Relaxed structures from a DFT study of Ni on Ge's site at the perfect screw dislocation in Ge (Fd-3m)

They can include metastable forms and reference structures, such as a clean host or a free molecule. Learned potentials proposed many of the starting structures, and made any amorphous part.

The defect in the dipole's cell (Ge575Ni), relaxed in r2SCAN:
576
Lattice="21.2816 -19.7002 2.0054 20.7081 19.7002 -2.014 0 0 16.0607" pbc="T T T"
Ge 30.177 10.255 -1.012
Ge 27.842 9.485 -0.786
Ge 13.868 6.908 -0.654
Ge 13.869 9.367 -0.718
Ge 25.533 6.201 -0.579
Ge 16.188 10.208 -0.582
Ge 23.18 10.278 -0.573
Ge 25.488 13.588 -0.612
Ge 18.559 6.138 -0.486
Ge 20.874 6.98 -0.48
Ge 20.86 9.44 -0.526
Ge 16.182 12.669 -0.548
Ge 23.169 12.742 -0.519
Ge 18.499 13.507 -0.474
Ge 18.596 3.68 -0.336
Ge 18.471 15.966 -0.337
Ge 20.779 16.817 -0.316
Ge 20.711 19.275 -0.058
Ge 16.457 0.382 -0.02
Ge 23.379 0.442 -0.01
Ge 40.802 0.403 0.003
Ge 14.197 -0.471 0.058
Ge 5.835 0.47 0.087
Ge 30.067 0.577 0.175
Ge 25.76 -3.646 0.438
Ge 14.119 -2.935 0.38
Ge 5.713 2.921 0.376
Ge 36.07 3.626 0.386
Ge 33.757 2.756 0.498
Ge 28.066 -2.766 0.581
Ge 8.046 3.673 0.635
Ge 11.829 -6.293 0.747
Ge 11.839 -3.873 0.67
Ge 8.044 6.154 0.74
Ge 30.435 -6.916 0.912
Ge 31.363 6.984 0.862
Ge 31.366 9.442 0.944
Ge 30.447 -9.401 0.978
Ge 10.354 9.433 1.02
Ge 9.475 -6.985 1.079
Ge 10.357 6.962 1.098
Ge 32.763 -6.148 1.24
Ge 29.015 6.299 1.194
Ge 12.692 10.204 1.241
Ge 32.75 -3.668 1.342
Ge 29.008 3.887 1.266
Ge 26.68 10.286 1.276
Ge 26.676 12.755 1.342
Ge 7.064 -2.775 1.438
Ge 12.757 2.802 1.412
Ge 15.053 6.109 1.403
Ge 24.367 6.998 1.448
Ge 17.362 9.403 1.443
Ge 24.356 9.461 1.417
Ge 15.005 13.488 1.447
Ge 26.735 2.951 1.543
Ge 22.049 6.163 1.535
Ge 17.374 6.943 1.494
Ge 19.68 10.242 1.482
Ge 19.667 12.701 1.527
Ge 21.982 13.541 1.515
Ge 4.749 -3.643 1.56
Ge 35.088 -2.928 1.591
Ge 15.076 3.647 1.556
Ge 10.758 -0.566 1.679
Ge 19.774 2.857 1.707
Ge 22.082 3.704 1.681
Ge 21.948 16 1.661
Ge 34.948 -0.481 1.876
Ge 17.556 -0.452 2.045
Ge 2.286 0.437 1.987
Ge 12.975 0.373 1.972
Ge 19.861 0.404 1.997
Ge 37.277 0.376 1.985
Ge 26.872 0.531 2.032
Ge 24.55 -0.365 2.081
Ge 6.974 -0.34 2.117
Ge 20.036 -16.841 2.271
Ge 22.343 -15.984 2.297
Ge 22.273 -3.678 2.328
Ge 17.602 -2.908 2.288
Ge 37.247 2.825 2.346
Ge 22.319 -13.525 2.436
Ge 19.966 -6.99 2.449
Ge 15.293 -3.751 2.389
Ge 24.592 -2.823 2.402
Ge 4.542 3.74 2.39
Ge 17.657 -12.762 2.474
Ge 24.634 -12.681 2.517
Ge 17.651 -10.298 2.529
Ge 19.97 -9.453 2.489
Ge 15.305 -6.208 2.526
Ge 22.284 -6.141 2.466
Ge 15.336 -13.605 2.561
Ge 24.632 -10.219 2.554
Ge 26.95 -6.911 2.641
Ge 10.627 -2.893 2.617
Ge 32.538 3.615 2.629
Ge 12.991 -9.49 2.731
Ge 26.949 -9.373 2.7
Ge 12.992 -7.04 2.741
Ge 29.243 -3.515 2.774
Ge 29.88 0.531 2.783
Ge 9.201 3.009 2.768
Ge 32.536 6.09 2.786
Ge 29.254 -6.041 2.861
Ge 30.177 10.264 3.01
Ge 9.104 0.598 3.051
Ge 33.971 -7.041 3.241
Ge 8.3 -6.132 3.16
Ge 30.192 2.931 3.161
Ge 11.548 6.121 3.176
Ge 8.316 -3.656 3.282
Ge 11.553 3.648 3.32
Ge 27.852 7.013 3.269
Ge 13.861 9.403 3.301
Ge 27.847 9.475 3.262
Ge 31.593 -2.865 3.373
Ge 13.873 6.937 3.367
Ge 16.188 10.218 3.433
Ge 23.176 10.268 3.44
Ge 25.484 13.574 3.39
Ge 18.55 6.13 3.526
Ge 25.537 6.18 3.453
Ge 20.868 6.972 3.53
Ge 20.856 9.432 3.486
Ge 16.176 12.677 3.466
Ge 23.166 12.731 3.493
Ge 18.492 13.516 3.543
Ge 36.269 -3.753 3.59
Ge 3.543 -2.84 3.629
Ge 16.27 2.819 3.623
Ge 25.568 3.712 3.571
Ge 38.579 -2.912 3.691
Ge 23.255 2.884 3.708
Ge 18.583 3.67 3.672
Ge 18.464 15.977 3.68
Ge 20.772 16.823 3.704
Ni 28.01 -0.401 3.844
Ge 38.518 -0.453 3.93
Ge 3.377 -0.395 3.984
Ge 21.032 -0.424 4.029
Ge 16.32 0.373 3.997
Ge 23.324 0.43 4.016
Ge 33.865 0.376 3.993
Ge 40.824 0.399 3.987
Ge 20.688 19.278 3.983
Ge 13.999 -0.487 4.105
Ge 5.636 0.458 4.068
Ge 23.519 -16.809 4.276
Ge 18.855 -16.028 4.313
Ge 18.77 -3.732 4.312
Ge 21.078 -2.879 4.296
Ge 31.601 -0.536 4.288
Ge 18.79 -6.19 4.448
Ge 14.116 -2.936 4.394
Ge 5.711 2.922 4.394
Ge 36.055 3.644 4.416
Ge 18.83 -13.567 4.46
Ge 25.806 -13.502 4.526
Ge 21.148 -12.72 4.453
Ge 21.141 -10.257 4.5
Ge 23.461 -9.412 4.547
Ge 16.475 -7.031 4.521
Ge 23.458 -6.947 4.501
Ge 25.8 -3.63 4.467
Ge 14.158 -12.797 4.617
Ge 16.476 -9.492 4.553
Ge 25.78 -6.103 4.61
Ge 11.782 -3.687 4.647
Ge 33.733 2.802 4.56
Ge 28.126 -12.684 4.704
Ge 14.16 -10.338 4.688
Ge 28.125 -10.225 4.722
Ge 11.783 -6.167 4.749
Ge 28.056 -2.595 4.71
Ge 7.991 3.86 4.69
Ge 8 6.281 4.771
Ge 30.45 -6.963 4.905
Ge 31.351 6.931 4.865
Ge 30.45 -9.432 4.974
Ge 10.359 9.438 5.035
Ge 31.353 9.402 4.95
Ge 9.468 -6.969 5.107
Ge 10.353 6.974 5.106
Ge 32.807 -6.284 5.234
Ge 29.04 6.11 5.214
Ge 32.813 -3.863 5.307
Ge 29.047 3.617 5.293
Ge 12.69 10.216 5.285
Ge 26.661 10.308 5.289
Ge 7.075 -2.818 5.419
Ge 15.051 6.093 5.414
Ge 24.349 9.459 5.432
Ge 26.658 12.766 5.361
Ge 12.766 2.764 5.457
Ge 26.755 2.754 5.524
Ge 22.039 6.164 5.548
Ge 17.371 6.937 5.509
Ge 24.357 6.994 5.46
Ge 17.361 9.4 5.455
Ge 19.682 10.24 5.494
Ge 19.671 12.702 5.537
Ge 15.008 13.489 5.47
Ge 21.989 13.544 5.525
Ge 4.755 -3.664 5.561
Ge 35.094 -2.938 5.599
Ge 15.084 3.625 5.574
Ge 9.073 0.551 5.695
Ge 19.762 2.856 5.716
Ge 22.069 3.705 5.685
Ge 21.959 16.006 5.67
Ge 26.888 0.217 5.765
Ge 35.126 -0.473 5.899
Ge 17.549 -0.457 6.008
Ge 6.857 -0.389 5.981
Ge 24.516 -0.419 6.04
Ge 19.837 0.4 5.978
Ge 37.4 0.375 5.987
Ge 12.859 0.328 6.134
Ge 2.282 0.434 6.054
Ge 20.04 -16.846 6.279
Ge 22.347 -15.996 6.306
Ge 22.237 -3.709 6.341
Ge 17.591 -2.912 6.293
Ge 37.265 2.819 6.35
Ge 22.323 -13.536 6.448
Ge 15.285 -3.76 6.407
Ge 24.542 -2.864 6.396
Ge 4.538 3.739 6.403
Ge 17.652 -12.759 6.492
Ge 24.637 -12.694 6.531
Ge 17.645 -10.3 6.546
Ge 19.963 -9.46 6.507
Ge 19.952 -7.003 6.467
Ge 15.299 -6.22 6.533
Ge 22.266 -6.162 6.482
Ge 15.332 -13.597 6.59
Ge 24.629 -10.235 6.569
Ge 9.202 2.876 6.636
Ge 12.975 -9.504 6.715
Ge 26.953 -9.423 6.71
Ge 12.977 -7.041 6.704
Ge 26.948 -6.959 6.652
Ge 29.258 -3.682 6.715
Ge 32.497 3.632 6.696
Ge 10.628 -3.02 6.78
Ge 32.52 6.106 6.818
Ge 29.268 -6.147 6.856
Ge 31.685 -0.621 6.949
Ge 30.172 10.241 7.016
Ge 10.73 -0.61 7.068
Ge 8.278 -6.128 7.185
Ge 31.607 -3.03 7.239
Ge 11.528 6.114 7.185
Ge 27.842 7.002 7.222
Ge 27.839 9.46 7.24
Ge 33.968 -7.027 7.302
Ge 8.277 -3.658 7.332
Ge 30.185 2.856 7.347
Ge 11.514 3.639 7.304
Ge 13.869 9.365 7.309
Ge 25.544 6.129 7.427
Ge 13.868 6.906 7.375
Ge 16.187 10.208 7.448
Ge 25.487 13.588 7.417
Ge 25.569 3.644 7.544
Ge 18.556 6.138 7.543
Ge 20.872 6.979 7.547
Ge 20.857 9.44 7.504
Ge 23.177 10.277 7.454
Ge 16.182 12.669 7.48
Ge 23.167 12.742 7.511
Ge 36.27 -3.753 7.6
Ge 3.564 -2.843 7.634
Ge 16.286 2.827 7.649
Ge 18.498 13.508 7.555
Ge 38.575 -2.91 7.716
Ge 23.241 2.87 7.705
Ge 18.592 3.68 7.69
Ge 18.472 15.967 7.691
Ge 20.779 16.82 7.714
Ge 33.823 0.319 7.873
Ge 38.508 -0.455 7.985
Ge 3.517 -0.394 8.005
Ge 20.985 -0.432 8.023
Ge 27.82 -0.43 8.017
Ge 16.455 0.381 8.004
Ge 23.284 0.418 7.983
Ge 40.797 0.403 8.022
Ge 20.708 19.276 7.965
Ge 14.195 -0.471 8.085
Ge 5.836 0.47 8.117
Ge 23.511 -16.807 8.301
Ge 18.864 -16.025 8.322
Ge 18.754 -3.731 8.326
Ge 21.059 -2.884 8.307
Ge 30.028 0.537 8.308
Ge 14.117 -2.937 8.41
Ge 5.713 2.919 8.407
Ge 36.065 3.622 8.42
Ge 18.834 -13.568 8.471
Ge 21.148 -12.724 8.464
Ge 21.138 -10.266 8.512
Ge 16.462 -7.032 8.539
Ge 23.447 -6.967 8.513
Ge 18.777 -6.19 8.463
Ge 25.753 -3.671 8.462
Ge 33.751 2.756 8.54
Ge 25.807 -13.503 8.551
Ge 14.143 -12.779 8.638
Ge 16.469 -9.492 8.57
Ge 23.455 -9.425 8.56
Ge 25.766 -6.131 8.615
Ge 28.08 -2.836 8.639
Ge 14.143 -10.31 8.703
Ge 11.837 -3.877 8.7
Ge 8.046 3.67 8.666
Ge 28.12 -12.668 8.771
Ge 28.124 -10.215 8.769
Ge 11.825 -6.299 8.776
Ge 8.044 6.15 8.772
Ge 30.46 -6.977 8.926
Ge 31.35 6.967 8.895
Ge 30.46 -9.442 8.998
Ge 31.358 9.428 8.974
Ge 9.472 -6.995 9.108
Ge 10.358 6.954 9.132
Ge 10.357 9.421 9.057
Ge 28.998 6.267 9.225
Ge 32.775 -6.171 9.266
Ge 28.987 3.846 9.295
Ge 12.695 10.193 9.273
Ge 26.681 10.28 9.298
Ge 32.774 -3.693 9.36
Ge 12.756 2.805 9.444
Ge 15.052 6.11 9.434
Ge 24.36 9.445 9.43
Ge 26.675 12.751 9.368
Ge 7.064 -2.775 9.469
Ge 17.374 6.943 9.525
Ge 24.373 6.974 9.452
Ge 17.36 9.403 9.473
Ge 19.679 10.242 9.513
Ge 15.009 13.484 9.479
Ge 21.98 13.542 9.544
Ge 4.748 -3.643 9.591
Ge 35.104 -2.937 9.617
Ge 26.713 2.895 9.593
Ge 15.077 3.647 9.588
Ge 22.049 6.158 9.558
Ge 19.664 12.701 9.558
Ge 10.762 -0.566 9.712
Ge 19.769 2.852 9.732
Ge 22.078 3.698 9.701
Ge 21.946 16.001 9.691
Ge 34.983 -0.487 9.893
Ge 26.632 0.436 9.941
Ge 2.284 0.438 10.014
Ge 12.98 0.374 10.005
Ge 19.844 0.4 10.023
Ge 37.3 0.375 10.006
Ge 17.545 -0.455 10.075
Ge 24.375 -0.408 10.051
Ge 6.974 -0.34 10.148
Ge 20.034 -16.842 10.299
Ge 22.341 -15.987 10.325
Ge 22.236 -3.704 10.35
Ge 17.595 -2.912 10.319
Ge 15.288 -3.755 10.42
Ge 24.542 -2.854 10.399
Ge 37.253 2.824 10.376
Ge 4.541 3.74 10.42
Ge 22.316 -13.528 10.465
Ge 17.652 -12.768 10.504
Ge 24.632 -12.688 10.546
Ge 19.962 -9.463 10.519
Ge 19.952 -7.004 10.478
Ge 22.266 -6.161 10.493
Ge 15.331 -13.61 10.592
Ge 17.644 -10.306 10.559
Ge 24.63 -10.227 10.584
Ge 15.299 -6.212 10.557
Ge 10.628 -2.894 10.647
Ge 26.947 -9.384 10.729
Ge 26.952 -6.926 10.669
Ge 32.546 3.641 10.674
Ge 12.984 -9.498 10.762
Ge 12.987 -7.047 10.772
Ge 29.311 -3.667 10.76
Ge 9.202 3.009 10.8
Ge 32.545 6.11 10.822
Ge 29.291 -6.136 10.871
Ge 30.095 0.591 10.942
Ge 30.177 10.267 11.039
Ge 9.105 0.598 11.082
Ge 8.3 -6.134 11.187
Ge 30.197 3.002 11.218
Ge 11.546 6.125 11.214
Ge 33.978 -7.053 11.272
Ge 8.316 -3.658 11.311
Ge 27.847 7.021 11.294
Ge 13.861 9.402 11.337
Ge 27.846 9.48 11.289
Ge 31.625 -2.904 11.391
Ge 11.553 3.65 11.356
Ge 13.873 6.936 11.401
Ge 25.485 13.573 11.417
Ge 25.528 6.194 11.472
Ge 20.858 9.429 11.514
Ge 16.188 10.216 11.467
Ge 23.179 10.261 11.459
Ge 16.175 12.676 11.501
Ge 23.167 12.726 11.516
Ge 36.277 -3.757 11.621
Ge 25.543 3.738 11.59
Ge 18.553 6.128 11.555
Ge 20.872 6.968 11.559
Ge 18.491 13.516 11.576
Ge 38.585 -2.913 11.722
Ge 3.542 -2.839 11.66
Ge 16.273 2.819 11.655
Ge 23.241 2.888 11.736
Ge 18.588 3.667 11.704
Ge 18.463 15.977 11.715
Ge 20.771 16.823 11.737
Ge 27.975 -0.349 11.89
Ge 38.534 -0.454 11.958
Ge 3.373 -0.394 12.013
Ge 16.33 0.374 12.037
Ge 23.283 0.436 12.039
Ge 33.973 0.375 12.025
Ge 40.834 0.401 12.015
Ge 20.688 19.278 12.018
Ge 14.005 -0.485 12.142
Ge 21.005 -0.424 12.065
Ge 5.633 0.459 12.098
Ge 23.518 -16.809 12.305
Ge 18.859 -16.028 12.343
Ge 18.767 -3.731 12.344
Ge 21.073 -2.879 12.326
Ge 31.762 -0.574 12.296
Ge 14.118 -2.935 12.427
Ge 5.71 2.923 12.425
Ge 36.068 3.647 12.448
Ge 18.831 -13.567 12.49
Ge 21.148 -12.721 12.484
Ge 21.139 -10.26 12.529
Ge 23.453 -6.954 12.526
Ge 18.79 -6.19 12.479
Ge 25.745 -3.641 12.474
Ge 25.805 -13.503 12.557
Ge 14.165 -12.787 12.649
Ge 16.479 -9.488 12.583
Ge 23.458 -9.417 12.576
Ge 16.475 -7.028 12.552
Ge 25.772 -6.108 12.629
Ge 28.06 -2.776 12.597
Ge 33.75 2.804 12.585
Ge 28.126 -12.686 12.735
Ge 14.164 -10.331 12.719
Ge 11.783 -3.686 12.678
Ge 7.991 3.861 12.722
Ge 28.125 -10.228 12.754
Ge 11.783 -6.165 12.779
Ge 7.999 6.282 12.803
Ge 30.462 -6.982 12.947
Ge 31.36 6.957 12.899
Ge 30.453 -9.443 13.012
Ge 31.36 9.422 12.983
Ge 9.468 -6.967 13.136
Ge 10.349 6.983 13.146
Ge 10.354 9.451 13.08
Ge 32.818 -6.296 13.266
Ge 32.828 -3.877 13.343
Ge 29.046 3.687 13.339
Ge 29.044 6.161 13.25
Ge 12.688 10.218 13.322
Ge 26.662 10.315 13.317
Ge 7.075 -2.819 13.448
Ge 15.053 6.093 13.446
Ge 26.659 12.77 13.39
Ge 12.768 2.764 13.489
Ge 17.375 6.935 13.54
Ge 24.355 7.01 13.487
Ge 17.364 9.398 13.486
Ge 24.348 9.469 13.458
Ge 19.685 10.238 13.524
Ge 15.006 13.49 13.506
Ge 4.755 -3.665 13.589
Ge 35.106 -2.938 13.63
Ge 26.717 2.926 13.599
Ge 15.086 3.625 13.607
Ge 22.043 6.167 13.58
Ge 19.672 12.7 13.568
Ge 21.992 13.54 13.554
Ge 9.071 0.551 13.725
Ge 22.074 3.708 13.724
Ge 21.96 16.003 13.7
Ge 19.768 2.857 13.752
Ge 35.186 -0.474 13.941
Ge 26.825 0.482 13.899
Ge 6.854 -0.389 14.011
Ge 24.519 -0.385 14.046
Ge 19.859 0.404 14.034
Ge 37.443 0.376 14.029
Ge 17.565 -0.453 14.056
Ge 2.282 0.435 14.086
Ge 12.86 0.33 14.168
Ge 20.045 -16.845 14.31
Ge 22.35 -15.994 14.337
Ge 17.6 -2.908 14.329
Ge 15.291 -3.755 14.44
Ge 22.255 -3.685 14.369
Ge 24.566 -2.831 14.428
Ge 37.277 2.821 14.381
Ge 4.539 3.742 14.434
Ge 22.325 -13.533 14.479
Ge 17.659 -12.753 14.523
Ge 19.97 -9.451 14.537
Ge 19.963 -6.991 14.497
Ge 22.279 -6.145 14.51
Ge 15.341 -13.592 14.62
Ge 24.64 -12.689 14.561
Ge 17.652 -10.292 14.576
Ge 24.631 -10.23 14.598
Ge 15.305 -6.213 14.565
Ge 12.982 -9.492 14.746
Ge 26.955 -9.411 14.737
Ge 12.982 -7.032 14.735
Ge 26.948 -6.944 14.677
Ge 29.262 -3.642 14.737
Ge 9.202 2.876 14.667
Ge 32.512 3.651 14.714
Ge 10.629 -3.019 14.811
Ge 32.532 6.123 14.845
Ge 29.266 -6.115 14.874
Ge 31.722 -0.605 14.917
Ge 10.729 -0.609 15.097
Ge 8.279 -6.125 15.214
Ge 11.528 6.114 15.216
Ge 33.964 -7.024 15.344
Ge 31.616 -3.009 15.257
Ge 11.513 3.639 15.336
Ge 27.843 7.036 15.262
Ge 8.277 -3.656 15.361
Ge 30.199 2.909 15.363
Ge 36.266 -3.753 15.64
Ge 25.552 3.748 15.605
Ge 3.565 -2.844 15.664
Ge 16.289 2.828 15.681
Ge 38.573 -2.909 15.752
Ge 23.254 2.892 15.75
Ge 33.842 0.323 15.885
Ge 38.516 -0.456 16.034
Ge 3.516 -0.394 16.036
Ge 27.84 -0.344 16.037
Ge 21.05 -0.414 16.083
Ge 23.512 -16.806 16.333
Ge 21.088 -2.869 16.346
Ge 18.872 -16.02 16.354
Ge 18.774 -3.718 16.359
Ge 18.84 -13.562 16.502
Ge 21.154 -12.717 16.495
Ge 21.145 -10.258 16.543
Ge 23.456 -6.953 16.543
Ge 18.791 -6.179 16.494
Ge 25.808 -13.498 16.582
Ge 16.478 -9.482 16.6
Ge 23.461 -9.414 16.59
Ge 16.473 -7.022 16.569
Ge 25.773 -6.111 16.643
Ge 14.154 -12.767 16.666
Ge 14.151 -10.299 16.733
Ge 28.121 -12.66 16.801
Ge 28.122 -10.203 16.799
